First-principles data

With DFT-HSE06, we obtain for TiSbTe in Immm a mean density of states in a window of roughly ±0.2 eV centred on EF of 0.143 states/eV per atom.
Calculations on VSn2 in P6222 with DFT (LDA) yield a mean density of states in a window of roughly ±0.2 eV centred on EF of 0.898 states/eV per atom, a DOS spin polarization near EF of 3.43 % and a maximum atom-resolved spin moment of 0.065 μB.
With vdW-DF-cx, we obtain for the (001) surface plane of HfTaSi in I4/mmm (21.7 Å slab) a mean density of states in a window of roughly ±0.2 eV centred on EF of 0.576 states/eV per atom.
With WC, we obtain for the (101) surface plane of Sc4ZrNi5 in P4/mmm (12.2 Å slab) a mean density of states in a window of roughly ±0.2 eV centred on EF of 0.797 states/eV per atom.
With N12, we obtain for Mn3Ga2Al2 in C2/m a mean density of states in a window of roughly ±0.2 eV centred on EF of 0.607 states/eV per atom, a DOS spin polarization near EF of -21.95 % and a maximum atom-resolved spin moment of 2.484 μB.
With DFT-PBEsol, we obtain for a (110) film of Zr2TaFe (about 9 Å thick, with Mn for the outermost Fe) a mean density of states in a window of roughly ±0.2 eV centred on EF of 0.993 states/eV per atom.
Calculations on Nb5IrRh4 in P4/mmm with DFT-PBEsol yield a mean density of states in a window of roughly ±0.2 eV centred on EF of 0.814 states/eV per atom, a VRH shear modulus G of 93.30 GPa, a Hill-averaged Young's modulus of 249.0 GPa, an elastic stiffness coefficient c11 of 403.9 GPa, an elastic stiffness coefficient c12 of 143.8 GPa and an elastic stiffness coefficient c13 of 187.7 GPa.
Calculations on the (110) surface plane of MgRhPdZn in F-43m (6.4 Å slab) with DFT-HSE06 yield a mean density of states in a window of roughly ±0.2 eV centred on EF of 0.212 states/eV per atom.
Calculations on Mg2Ga in P-62m with DFT-r2SCAN yield a mean density of states in a window of roughly ±0.2 eV centred on EF of 0.351 states/eV per atom.
Calculations on the (100) surface plane of CaRuBN in P4/nmm (7.1 Å slab) with DFT-r2SCAN yield a mean density of states in a window of roughly ±0.2 eV centred on EF of 0.569 states/eV per atom.
With BEEF-vdW, we obtain for the (110) surface of Y5ScAl4 in P4/mmm (7.5 Å film) a mean density of states in a window of roughly ±0.2 eV centred on EF of 1.310 states/eV per atom.
With r²SCAN+SOC, we obtain for the (100) surface of SrIn2Bi in Pmmn (9.7 Å film) a mean density of states in a window of roughly ±0.2 eV centred on EF of 0.363 states/eV per atom.
With DFT-PBEsol, we obtain for the (100) surface of MnPdP in P4/nmm (7.3 Å film) (remark: doubtful) a mean density of states in a window of roughly ±0.2 eV centred on EF of 0.663 states/eV per atom.
Calculations on BaY2S3 in P-3m1 with optPBE-vdW yield a mean density of states in a window of roughly ±0.2 eV centred on EF of 0.396 states/eV per atom.
With DFT-PBEsol, we obtain for the (101) surface plane of Hf5Fe4Cu in P4/mmm (12.1 Å slab) a mean density of states in a window of roughly ±0.2 eV centred on EF of 0.773 states/eV per atom.
Calculations on NiCu2Si in I-4m2 with DFT (LDA) yield a mean density of states in a window of roughly ±0.2 eV centred on EF of 0.414 states/eV per atom and a ⟨vF⟩ of 7.087 10⁵ m/s.
With HSE06+D3(BJ), we obtain for a sheet of CuNb2Se6 in C2/m (1 layer) a mean density of states in a window of roughly ±0.2 eV centred on EF of 0.335 states/eV per atom.
With DFT-HSE06, we obtain for Mn3Pt2Ni5 in Pmmm a mean density of states in a window of roughly ±0.2 eV centred on EF of 0.204 states/eV per atom, a DOS spin polarization near EF of 2.26 % and a maximum atom-resolved spin moment of 4.027 μB.
Calculations on the (100) surface of CaZnPtGe2 in I-4m2 (6.2 Å film) with DFT-r2SCAN (remark: doubtful) yield a mean density of states in a window of roughly ±0.2 eV centred on EF of 0.372 states/eV per atom.
With BEEF-vdW, we obtain for the (10-10) surface plane of Ca3ZnAl3Ge2 in P-62m (18.1 Å slab) a mean density of states in a window of roughly ±0.2 eV centred on EF of 0.348 states/eV per atom.
With DFT (LDA), we obtain for Sr2Pd2Zn3 in C2/m a mean density of states in a window of roughly ±0.2 eV centred on EF of 0.427 states/eV per atom.
With DFT-PBEsol, we obtain for the (100) surface plane of BaSc2As2 in I4/mmm (6.6 Å slab) a mean density of states in a window of roughly ±0.2 eV centred on EF of 1.252 states/eV per atom.
With DFT-HSE06, we obtain for the (100) surface plane of Pd4Au4Ag in I4/mmm (8.4 Å slab) a mean density of states in a window of roughly ±0.2 eV centred on EF of 0.448 states/eV per atom.
With DFT-HSE06, we obtain for the (100) surface of Ag8Sn3 in C2/m (4.5 Å film) a mean density of states in a window of roughly ±0.2 eV centred on EF of 0.348 states/eV per atom.
Calculations on RhNiCuZn in F-43m with v2-sregTM yield a mean density of states in a window of roughly ±0.2 eV centred on EF of 1.232 states/eV per atom and a ⟨vF⟩ of 2.321 10⁵ m/s.
Calculations on a (100) film of CoGe2 (about 7 Å thick) with DFT-r2SCAN yield a mean density of states in a window of roughly ±0.2 eV centred on EF of 0.536 states/eV per atom.
Calculations on the (100) surface plane of Sc2Ru3Al in Cmmm (6.5 Å slab) with DFT-HSE06 (remark: doubtful) yield a mean density of states in a window of roughly ±0.2 eV centred on EF of 0.487 states/eV per atom.
Calculations on the (100) surface plane of Ba5Sr4 in I4/mmm (7.2 Å slab) with DFT-HSE06 yield a mean density of states in a window of roughly ±0.2 eV centred on EF of 1.238 states/eV per atom.
Calculations on TiNb4Mo5 in P4/mmm with DFT-r2SCAN yield a mean density of states in a window of roughly ±0.2 eV centred on EF of 0.833 states/eV per atom.
Calculations on the (100) surface of AuCuZn2 in Pmmn (11.0 Å film) with r²SCAN+D3(BJ)-ATM yield a mean density of states in a window of roughly ±0.2 eV centred on EF of 0.320 states/eV per atom.
With DFT-PBEsol, we obtain for the (100) surface plane of AgCu2Al4 in I4mm (6.9 Å slab) (remark: doubtful: the cell's symmetry or starting geometry may have kept it from a lower structure) a mean density of states in a window of roughly ±0.2 eV centred on EF of 0.387 states/eV per atom.
Calculations on the (001) surface of Zr2NiCu in P21/m (11.9 Å film) with DFT-HSE06 yield a mean density of states in a window of roughly ±0.2 eV centred on EF of 0.588 states/eV per atom.